Calculated properties

When ZrBrCl (P21/m) is calculated with r²SCAN+D3(BJ)-ATM (remark: doubtful), the me* is 0.67 m₀.
When the (110) surface of Cs2KIrF6 (Fm-3m) (9.6 Å film) is calculated with DFT-HSE06, the calculated minimum direct energy gap is 3.477 eV.
We ran r²SCAN+rVV10 on a sheet of Co2AsTe2 (P63/mmc) (3 layers) and found that its E_vac − EF is 4.82 eV.
We ran DFT-PBEsol on a neutral vacant Si site in RuYSi (#129) (24-atom cell, from the pure elements) and found that its E_f is 4.40 eV.
When Cr₄NbTa₃B₈ (#8) is calculated with MACE-MPA-0 (machine-learned potential), the transverse elastic wave velocity in the polycrystal is 4.255 km/s and the Debye temperature derived from elastic moduli is 653.1 K.
We ran DFT-PBEsol on the (110) facet of In₅TiSc₄ (#123) (8.8 Å film) and found that its spin polarization ratio near the Fermi energy is 1.35 %.
When the (010) facet of LaAsS (#62) (9.8 Å film) is calculated with DFT-HSE06, the E_vac − EF is 4.28 eV.
We ran r²SCAN+D3(BJ) on a sheet of Ti2Sn3S4Se6 (Cm) (2 layers) and found that its average nearest-neighbor distance is 2.544 Å, its vertical distance between the top and bottom atoms is 9.361 Å and its average spacing between neighboring layers is 6.072 Å.
When a (010) surface slab of AgF₂ (about 11 Å thick) is calculated with OFR2, the E_vac − EF is 7.09 eV.
We ran r²SCAN+D3(BJ) on the (101̄0) facet of ZnMo₂ (#164) (15.3 Å film) and found that its N(E) within ~0.2 eV of EF is 0.675 states/eV per atom.
When the (100) facet of AuY₂Si₂ (#127) (13.6 Å film) is calculated with r²SCAN+rVV10 (remark: doubtful: it includes the strain energy of another functional's geometry), the surface formation energy is 1.52 J/m2.
When the (110) facet of Al₄Co₅Fe (#123) (4.0 Å film) is calculated with DFT-r2SCAN, the N(E) within ~0.2 eV of EF is 0.595 states/eV per atom, the spin polarization ratio near the Fermi energy is -33.77 % and the maximum atom-resolved spin moment is 3.067 Bohr magnetons.
We ran LC-ωPBE on a neutral vacant F site (site 1 of 2) in VNaCs₂F₆ (#166) (40-atom cell) (remark: doubtful) and found that its calculated largest Eg near the Fermi energy is 5.412 eV.
When the (110) surface of ScPdNiGa (F-43m) (8.7 Å film) is calculated with DFT-PBEsol, the N(E) within ~0.2 eV of EF is 0.601 states/eV per atom.
When Ru₂V₃ (#123) is calculated with r²SCAN+rVV10, the ΔEf is -0.31 eV per atom.
We ran r²SCAN+rVV10 on AlNbHf₂ (#123) and found that its N(E) within ~0.4 eV of EF is 0.968 states/eV per atom.
When Cu incorporated on the Co sublattice (12-fold site) in Co₇Ti₄Ge₃Si₃ (#160) (1 in 14) is calculated with DFT-HSE06 (remark: doubtful: the cells may differ in a second way, such as a distortion that only some of them made, so their differences needn't come from the stated change), the N(E) within ~0.4 eV of EF is 0.343 states/eV per atom.
When Y incorporated on the Sc sublattice (11-fold site) in RuSc₆Te₂ (#157) (1 in 18) is calculated with DFT-r2SCAN, the a-axis lattice constant is 7.715 Å, the c-axis length is 3.873 Å, the average bond length at the dopant site (11 nearest neighbors) is 3.270 Å and the volume change per atom is 1.550 %.
When Ni₅Ru (#59) is calculated with DFT-PBEsol, the polycrystalline P-wave velocity is 6.146 km/s, the transverse elastic wave velocity in the polycrystal is 3.277 km/s and the Debye temperature derived from elastic moduli is 491.3 K.
When Ga₂NiPtSr (#129) is calculated with DFT-r2SCAN, the a-axis lattice constant is 4.336 Å and the c-axis length is 9.974 Å.
We ran DFT (LDA) on Al₃PtCa (#42) and found that its N(E) within ~0.4 eV of EF is 0.448 states/eV per atom.
When Zr incorporated on the vanadium sublattice in Ni₉VSc₂ (#123) (1 in 4) is calculated with DFT-PBEsol, the substitutional energy is -0.51 eV.
We ran DFT-PBEsol on the (010) facet of CuPd₂Pt (#63) (7.7 Å film) and found that its E_vac − EF is 5.26 eV.
When N incorporated on the C sublattice in CuCsC₂ (#131) (1 in 16) is calculated with DFT-HSE06, the calculated largest Eg near the Fermi energy is 2.471 eV and the calculated electronic gap between occupied and empty levels is 0.000 eV.
We ran DFT-PBEsol on the (112̄0) facet of Ga₂InB₂P₅ (#160) (5.4 Å film) (remark: doubtful: the cells may differ in a second way, such as a distortion that only some of them made, so their differences needn't come from the stated change) and found that its E_vac − E_VBM is 4.58 eV.
When the (001) facet of Rh₂MgSi (#63) (7.0 Å film) is calculated with DFT-r2SCAN, the surface formation energy is 1.97 J/m2.
When the (101̄0) facet of Pd₂Te₃ (#164) (7.1 Å film) is calculated with DFT-PBEsol, the surface formation energy is 0.47 J/m2.
We ran rVV10 on a two-dimensional structure of GaInSTe (#160) (2 layers) (remark: doubtful) and found that its E_vac − E_VBM is 6.10 eV.
When the (0001) facet of Co (#191) (8.0 Å film) is calculated with DFT (LDA) (remark: doubtful: it includes the strain energy of another functional's geometry), the surface formation energy is 2.88 J/m2. Measurements on Co (phase not stated) find a mean surface energy of 2.282 J/m² (high temperature, printed temperature unit doubtful).
When the (100) facet of trirutile WCr₂O₆ (9.1 Å film) is calculated with DFT-r2SCAN (remark: not the ground state), the electron affinity is 5.66 eV.
When InZnPd₂Pt₄Mg₈ (#10) is calculated with AM05 (remark: doubtful: it includes the strain energy of another functional's geometry), the energy relative to the composition-weighted average of Mg₄Pt₂PdIn and Mg₄Pt₂PdZn in their R3̄m forms is 1.653 meV per atom.
When Al₂Ga₂La (#139) is calculated with DFT-PBEsol, the N(E) within ~0.4 eV of EF is 0.425 states/eV per atom.